Calculated properties

Crystal & Symmetry & System & Method & Remark & Result \\
\hline
2nd intermediate of water cleaving the Si–N bond of SiF3–N(CH3)2 (cluster model, SiCN) in aqueous solution & - & 3 further explicit waters, in pure water, associative path; at this point: adduct & ωB97M-V/SMD//B3LYP-D4 & - & Si-N Wiberg bond order (bond to the leaving group) 0.70; IAO partial charge of the central Si 1.95 e; intrinsic atomic orbital (IAO) charge of the departing nitrogen -0.70 e; WBI of the newly formed Si–O bond 0.65 \\
ordered Mg0.5Zn0.5Se & P-4m2 & Pt at the Zn position (Pt_Zn), atomically ordered alloy & HSE & - & emission FWHM at 300 K for hole capture in charge state -1 0.52 eV \\
hydroxylated monoclinic HfO2(-111), with 2.3 terminal OH and 2.3 bridging OH per nm² & - & band of the antisymmetric Hf-O stretch of O bonded to four Hf (one mode per cell) at the reacting site before the step O-H* + O-Hf(OH)3* → (O)2Hf(OH)2* + H2O (earlier: HfCl4 binds at O-H and loses Cl as HCl, then H2O replaces the grafted group's Cl with OH, releasing HCl (three times)), 1.3 nm² cell & rev-vdW-DF2 & such values missed their lab check in r2SCAN+rVV10; less sure, as it couples to atoms that were held & wave number (harmonic) 521 cm-1 \\
α-Al2O3 & - & Ta at an interstitial site (Ta_i), charge 0, spin 1/2, about C1 symmetry, nucleus: O with 3 Al at 1.83 to 1.93 Å and 1 Ta at 2.16 Å, 2.16 Å from the atom with the most spin & HSE & - & ¹⁷O principal hyperfine coupling constant (smallest in magnitude) 2.34 MHz; principal component of A(¹⁷O) with the second-largest magnitude 4.27 MHz; ¹⁷O A-tensor eigenvalue of largest magnitude -10.5 MHz; core-polarisation term of the isotropic ¹⁷O HFCC 2.50 MHz \\
zircon-type ZrSiO4 & - & vacant O site (Va_O), charge +1, spin 1/2, about Cs symmetry, nucleus: O with 1 Si at 1.61 Å and 2 Zr at 2.23 to 2.24 Å, 1.61 Å from the atom with the most spin & DD-PBE0 on HSE06 geometries & this charge is never the stable one & isotropic part of the ¹⁷O hyperfine tensor -49.9 MHz; ¹⁷O anisotropic hfi parameter (A∥ − a)/2 -13.6 MHz; ¹⁷O quadrupolar coupling constant CQ 3.56 MHz; integrated spin magnetization in the atom's Voronoi volume 0.085 electrons \\
gaseous Ni(acac)2 & - & name: bis(acetylacetonato)nickel & binary-encounter-Bethe (BEB) theory on G0W0 levels//ωB97X-D3(BJ) & not checked against measurements; a ground state's spin is unsure; spin-contaminated & Maxwellian EII rate coefficient at kT_e = 2 eV 9.7e-16 m³/s; Maxwellian EII rate coefficient at kT_e = 3 eV 7.1e-15 m³/s; Maxwellian EII rate coefficient at kT_e = 5 eV 4.4e-14 m³/s; Maxwellian EII rate coefficient at kT_e = 10 eV 2.3e-13 m³/s \\
sinoite (Si2N2O) & - & Ni at the Si position (Ni_Si), spin-1 center in the -2 charge state, symmetry close to C1 & DD-PBE0 on HSE06 geometries & - & summed spin population Σρ(N) 0.15 electrons; summed spin population Σρ(Ni) 1.77 electrons; summed spin population Σρ(O) 0.05 electrons; summed spin population Σρ(Si) 0.03 electrons \\
OH-terminated 4H-SiC(0001) (one OH per surface Si atom) & - & band of the torsion of OH bonded to Si (mixed with the motion of the slab's own bonds; 2 modes per cell) at the reacting site before the step O-H* + MoO2Cl2 → O-MoO2Cl* + HCl, cell covering 1.0 square nanometres & GGA-PBEsol & not checked against measurements; an idealized termination; less sure, as it couples to atoms that were held & infrared intensity per cell for polarization perpendicular to the surface 0.1 km/mol \\
N-vacancy defect near the interface between Si3N4 and Si(001) & - & 2.3 Å from interface 2 in a-Si3N4, coordinated by 3 Si & HSE & one site in one model; includes a wider rearrangement of the stack; the carrier is trapped on other atoms nearby; its rebonding leaves an atom further out short of a bond; this method missed its lab check & energy of the +1/0 charge transition level above the valence-band maximum of silicon 0.74 eV; Ec − E(+1/0), Si 0.38 eV; Et − Ev (+1/0), a-Si3N4 2.23 eV; Ec − E(+1/0), amorphous Si3N4 2.21 eV; energy of the 0/-1 charge transition level above the valence-band maximum of silicon 0.86 eV; Ec − E(0/-1), Si 0.26 eV \\
TiO(CH3CH(CH3)O) adsorption on N/Ti-terminated TiN(100) & - & - & r2SCAN+rVV10//rev-vdW-DF2 & the same calculation in rev-vdW-DF2 missed its lab check & E_form using solid Ti and CH4, H2O and H2 gases as references -1.36 eV \\
Σ5 (310)[001] symmetric tilt grain boundary in fluorite CoSi2 with Ni at the Si site & - & solute coverage 1.12 atoms/nm² & RPBE & not checked against measurements; a lower structure may exist & segregation energy from the same sort of site in bulk CoSi2 (negative if bound) at the most stable site -1.33 eV \\
ordered Hf0.5Zr0.5O2 & Pc & Sc at the Hf position (Sc_Hf), spin magnetic moments of 1 and 0 μB in charge states 0 and -1, respectively & HSE & the same atoms are lower as another defect; from an extrapolated curve; such values missed their lab check & relaxation energy in charge state 0, from the equilibrium geometry of charge state -1 1.05 eV; Huang–Rhys factor on the q = 0 potential energy surface, starting from the q = -1 structure 28 \\
Si3Ge (P-4m2) with Bi on 3.12% of the Ge sites (3.8×10²⁰ cm⁻³) & - & ordered alloy, periodic array of neutral dopants, at the undoped r2SCAN lattice, no spin-orbit coupling & HSE06 on r2SCAN geometries & not checked against measurements & cell volume times rms matrix element of the dopant potential between conduction states separated by 0.57 Å⁻¹ and lying 0.21 eV from the band edge 56 eV Å³ \\
amorphous ternary oxide containing indium and zinc in a mole ratio of 1 to 5 & - & O atom (neighbours Zn at 1.95 Å (which has 5 O), Zn at 1.99 Å (4 O), Zn at 2.02 Å (4 O), In at 2.08 Å (4 O); 2.54 Å from the defect) at interstitial H (charge -1; as H on metal; nearest metals Zn at 1.7 Å, In at 1.9 Å, In at 2.8 Å, Zn at 2.8 Å and Zn at 2.9 Å) & r²SCAN & not checked against measurements; a learned potential made the glass; usually not the lowest form at this charge; without the cell's charged background, about 0.2 eV higher per unit of positive charge; with the core hole its sign may differ & initial-state oxygen 1s core-electron binding energy minus its mean value in the film without defects -0.36 eV; O 1s BE shift (initial state only, same atom, defective minus pristine) -0.42 eV \\
Ti(NMe2)4 adsorbed on bare In0.5Ga0.5As(110) & - & 0.51 intact molecules per nm² & ωB97M-V//r2SCAN+rVV10 & the same calculation in r2SCAN+rVV10 missed its lab check; the alloy is an ordered stand-in & adsorption energy E_ads (negative = exothermic) -1.62 eV \\
hexagonal BN & - & O at the N position paired with O at the N position (O_N–O_N), at the measured lattice, charge +1, spin 1/2, about Cs symmetry, nucleus: N with 3 B at 1.44 Å, 3.11 Å from the atom with the most spin & HSE & - & p-projected spin magnetization within the atom's PAW sphere 0.021 electrons \\
adsorbate-free Ag(111) surface & - & ordered monolayer of the carboxylic acid C13H10O2 (R-COOH → RCOO* + ½ H2, R = biphenyl-4-yl), Γ = 3.47 molecules nm⁻², 1/cell & optB88-vdW on rev-vdW-DF2 geometries & not checked against measurements & ΔE_rxn per molecule (vs uncoated surface + gas, negative if favourable) -1.21 eV \\
Al(N(CH3)2)(Me-amd) adsorbed on Al-terminated NiAl(100) & - & Me-amd: N,N'-dimethylacetamidinate & rev-vdW-DF2 & - & ΔΦ upon adsorption (1 adsorbate per 1.49 nm²) -0.89 eV; highest unscaled harmonic adsorbate frequency ω_max 3052 cm-1 \\
amorphous In-Zn oxide (In:Zn = 5:1) & - & In atom (bonded to 4 O and 1 H; to 5 O without the defect; 2.01 Å from the defect) at an O vacancy with one H 3.4 Å away (charge -1; as H on metal; the missing O was bonded to 3 In and 1 Zn; the metals nearest to the vacant site are In at 1.7 Å, In at 2.0 Å, In at 2.4 Å, In at 2.5 Å and Zn at 3.7 Å) & LAK on r2SCAN geometries & such values missed their lab check, which had only other elements; a learned potential made the glass; the structure isn't a minimum in HSE06; it may ionize in a larger cell; metals trap two of the electrons, and in HSE06 such forms are almost never as stable as charge +1 & ¹¹⁵In NMR quadrupolar coupling parameter C_Q 124 MHz \\
anatase TiO2(101) fluorinated to 5.2 terminal and 5.2 bridging F per nm² & - & C atom (bonded to 3 H and C) of intact adsorbed acetic acid, θ = 0.86 nm⁻² & HSE06 ΔSCF on r2SCAN+rVV10 geometries & not checked against measurements & C 1s core-level shift with respect to C bound to 3 H and another C in gaseous AcOH 0.23 eV \\
the gas-phase abstraction Rh(EtCp)(CO)2 + OH → Rh(cyclo[C(CHCH3)CHCHCHCH])(CO)2 + H2O & - & - & transition-state theory with Eckart tunneling on ωB97M-V//ωB97X-D3(BJ) & not checked against measurements; overstated, as the saddle lies below the reactants & log10 of the ratio of reaction rate to collision rate at 100 °C in the high-pressure limit -0.9; log10 of the ratio of reaction rate to collision rate at 200 °C in the high-pressure limit -1.5; log10 of the ratio of reaction rate to collision rate at 300 °C in the high-pressure limit -2.0; log10 of the ratio of reaction rate to collision rate at 400 °C in the high-pressure limit -2.2 \\
a regular O atom near the interface of SiO2 on Si0.75Ge0.25(001) strained to Si & - & 0.2 Å into the Si0.75Ge0.25 from interface 2, total charge +1, reaction: H in a bond of the channel → H on the interface's O & r²SCAN & one path at one site in one model; more than one step, with one saddle converged; not checked against measurements & Ea (forward) 1.62 eV; activation energy for the reverse reaction, Ea,r 1.54 eV \\
amorphous In-Ga-Zn oxide (In:Ga:Zn = 2:3:1) & - & In atom (bonded to 5 O; 3.16 Å from the defect) at an O vacancy holding one H (charge +1; as H on metal; the missing O was bonded to 1 In, 1 Ga and 1 Zn; nearest metals In at 1.7 Å, Zn at 2.1 Å, Ga at 2.4 Å, In at 3.2 Å and In at 3.4 Å) & LAK on r2SCAN geometries & such values missed their lab check, which had only other elements; a learned potential made the glass; includes a lasting rearrangement of the glass; the sign means little, as η is near 1 & ¹¹⁵In NMR quadrupolar coupling parameter C_Q -139 MHz \\
a-GeSe & - & one H2O molecule, closest guest–host pair H···Se at 2.33 Å, in one cell's bottleneck centred 2.62 Å from the nearest atom of the glass without the guest & r2SCAN+rVV10 & not checked against measurements; a learned potential made the glass & permeation energy barrier ΔE_perm (top of the easiest pathway through the glass, with the free gas as zero) 0.03 eV; diffusion barrier (highest point on the lowest-barrier path through the glass, relative to the lowest-energy site) 0.70 eV; ZPVE contribution to the permeation energy barrier 0.06 eV \\